compound & case & functional & remark & result \\
\hline
amorphous mixed oxide of indium, gallium and zinc in the atomic proportions 2:1:3 & Zn atom (bonded to 4 O; 3.61 Å from the defect) at an O vacancy holding one H (charge +1; as H on metal; the missing O was bonded to 2 In and 2 Zn; nearest metals Zn at 2.0 Å, In at 2.3 Å, In at 2.3 Å, Zn at 3.0 Å and Zn at 3.1 Å) & HSE06 on r2SCAN geometries & such values missed their lab check; a learned potential made the glass & zinc-67 quadrupolar coupling C_Q 14.1 MHz \\
amorphous mixed oxide of indium, gallium and zinc in the atomic proportions 3:1:1 & Zn atom (bonded to 4 O; 3.81 Å from the defect) at an O vacancy (charge 0; the missing O was bonded to 4 In; nearest metals In at 1.8 Å, In at 1.9 Å, In at 2.3 Å, In at 2.8 Å and Zn at 3.8 Å) & LAK on r2SCAN geometries & such values missed their lab check; a learned potential made the glass; the structure isn't a minimum in HSE06; includes a lasting rearrangement of the glass & zinc-67 quadrupolar coupling C_Q 11.7 MHz \\
amorphous In-Ga-Zn oxide (In:Ga:Zn = 1:1:2) & Zn atom (bonded to 4 O; 2.96 Å from the defect) at an O vacancy with one H 4.3 Å away (charge -1; as H on metal; the missing O was bonded to 2 In and 2 Zn; the metals nearest to the vacant site are In at 1.7 Å, Zn at 1.9 Å, Zn at 2.0 Å, Zn at 2.6 Å and Zn at 3.3 Å) & r2SCAN meta-GGA & such values missed their lab check; a learned potential made the glass; it may ionize in a larger cell; metals trap two of the electrons, and in HSE06 such forms are almost never as stable as charge +1; includes a lasting rearrangement of the glass & zinc-67 quadrupolar coupling C_Q 19.7 MHz; quadrupolar asymmetry 0.72 \\
amorphous indium zinc oxide with an atomic In:Zn ratio of 1:2 & Zn atom (bonded to 4 O; 3.24 Å from the defect) at an O vacancy (charge +2; the missing O was bonded to 2 In and 2 Zn; nearest metals In at 2.4 Å, Zn at 2.5 Å, Zn at 2.7 Å, In at 2.8 Å and Zn at 2.9 Å) & HSE06 on r2SCAN geometries & such values missed their lab check; a learned potential made the glass; includes a lasting rearrangement of the glass & zinc-67 quadrupolar coupling C_Q 27.1 MHz \\
amorphous gallium zinc oxide with an atomic Ga:Zn ratio of 1:2 & Zn atom (bonded to 4 O; 3.65 Å from the defect) at an O vacancy (charge 0; the missing O was bonded to 2 Ga and 2 Zn; nearest metals Ga at 1.5 Å, Zn at 1.5 Å, Ga at 1.9 Å, Zn at 2.9 Å and Ga at 3.5 Å) & HSE06 on r2SCAN geometries & such values missed their lab check; a learned potential made the glass & zinc-67 quadrupolar coupling C_Q -25.6 MHz \\
amorphous indium zinc oxide with an atomic In:Zn ratio of 1:3 & Zn atom (bonded to 4 O at 1.93 to 2.26 Å), defect-free, melt-quenched sample 5 & r2SCAN with semicore states & such values missed their lab check; a learned potential made the glass & zinc-67 quadrupolar coupling C_Q 38.8 MHz \\
amorphous gallium zinc oxide with an atomic Ga:Zn ratio of 1:1 & Zn atom (bonded to 4 O at 1.91 to 1.99 Å), defect-free, melt-quenched sample 7 & LAK on r2SCAN geometries & such values missed their lab check; a learned potential made the glass & zinc-67 quadrupolar coupling C_Q 19.5 MHz \\
amorphous mixed oxide of indium, gallium and zinc in the atomic proportions 1:1:4 & Zn atom (bonded to 4 O at 1.95 to 2.07 Å), defect-free, melt-quenched sample 6 & r2SCAN with semicore states & such values missed their lab check; a learned potential made the glass; the sign means little, as η is near 1 & zinc-67 quadrupolar coupling C_Q -12.7 MHz \\
amorphous In-Ga-Zn oxide (In:Ga:Zn = 1:3:6) & Zn atom (neighbours O at 1.92, 1.92 and 2.07 Å; H at 1.68 Å; nearest metal Zn at 2.67 Å; 1.68 Å from the defect) at interstitial H (charge -1; as H on metal; nearest metals Zn at 1.7 Å, Zn at 1.7 Å, Zn at 3.1 Å, Zn at 3.1 Å and Zn at 3.3 Å) & HSE06 on r2SCAN geometries & such values missed their lab check; a learned potential made the glass; usually not the lowest form at this charge; the sign means little, as η is near 1 & zinc-67 quadrupolar coupling C_Q -19.9 MHz; quadrupolar asymmetry 0.96 \\
amorphous indium zinc oxide with an atomic In:Zn ratio of 1:5 & Zn atom (bonded to 3 O and 1 H; to 4 O without the defect; 1.93 Å from the defect) at interstitial H (charge -1; as H on metal; nearest metals Zn at 1.7 Å, Zn at 1.7 Å, Zn at 1.9 Å, Zn at 3.1 Å and Zn at 3.2 Å) & r2SCAN meta-GGA & such values missed their lab check; a learned potential made the glass; usually not the lowest form at this charge & zinc-67 quadrupolar coupling C_Q 16.6 MHz; quadrupolar asymmetry 0.42 \\
amorphous mixed oxide of indium, gallium and zinc in the atomic proportions 5:1:3 & Zn atom (bonded to 5 O; 3.78 Å from the defect) at interstitial H (charge -1; as H on metal; nearest metals Zn at 1.7 Å, In at 1.9 Å, Zn at 2.6 Å, In at 3.2 Å and In at 3.3 Å) & LAK on r2SCAN geometries & such values missed their lab check; a learned potential made the glass; usually not the lowest form at this charge; includes a lasting rearrangement of the glass & zinc-67 quadrupolar coupling C_Q -7.6 MHz \\
amorphous gallium zinc oxide with an atomic Ga:Zn ratio of 1:5 & Zn atom (with a share of the trapped electrons; neighbours O at 1.95, 1.99 and 1.99 Å; nearest metal Zn at 2.38 Å; 2.07 Å from the defect) at an O vacancy (charge 0; the missing O was bonded to 5 Zn; nearest metals Zn at 1.9 Å, Zn at 2.0 Å, Zn at 2.1 Å, Zn at 2.4 Å and Zn at 2.6 Å) & HSE06 on r2SCAN geometries & such values missed their lab check; a learned potential made the glass & zinc-67 quadrupolar coupling C_Q -15.4 MHz; quadrupolar asymmetry 0.80 \\
amorphous Ga-Zn oxide (Ga:Zn = 2:1) & Zn atom (bonded to 4 O; 3.98 Å from the defect) at interstitial H (charge -1; as a hydroxyl; nearest metals Ga at 2.4 Å, Zn at 2.5 Å, Ga at 2.7 Å, Zn at 2.8 Å and Ga at 2.9 Å) & LAK on r2SCAN geometries & such values missed their lab check; a learned potential made the glass; metals trap two of the electrons; includes a lasting rearrangement of the glass; the sign means little, as η is near 1 & zinc-67 quadrupolar coupling C_Q -15.4 MHz \\
amorphous mixed oxide of indium, gallium and zinc in the atomic proportions 5:1:6 & Zn atom (bonded to 4 O; 3.24 Å from the defect) at an O vacancy (charge +2; the missing O was bonded to 2 In and 1 Ga; nearest metals Ga at 1.8 Å, In at 2.4 Å, In at 2.6 Å, Zn at 3.2 Å and In at 3.5 Å) & HSE06 on r2SCAN geometries & such values missed their lab check; a learned potential made the glass & zinc-67 quadrupolar coupling C_Q 30.3 MHz \\
amorphous mixed oxide of indium, gallium and zinc in the atomic proportions 3:2:1 & Zn atom (bonded to 4 O; 2.45 Å from the defect) at interstitial H (charge -1; as a hydroxyl; nearest metals In at 2.4 Å, Zn at 2.4 Å, In at 2.5 Å, Ga at 2.6 Å and In at 3.1 Å) & HSE06 on r2SCAN geometries & such values missed their lab check; a learned potential made the glass; metals trap two of the electrons, and in HSE06 such forms are almost never as stable as charge +1 & zinc-67 quadrupolar coupling C_Q -23.7 MHz \\
amorphous In-Zn oxide (In:Zn = 2:1) & Zn atom (bonded to 5 O; 2.44 Å from the defect) at interstitial H (charge +1; as a hydroxyl; nearest metals Zn at 2.4 Å, Zn at 2.5 Å, Zn at 2.5 Å, In at 2.8 Å and Zn at 2.9 Å) & r2SCAN meta-GGA & such values missed their lab check; a learned potential made the glass & zinc-67 quadrupolar coupling C_Q 18.9 MHz; quadrupolar asymmetry 0.74 \\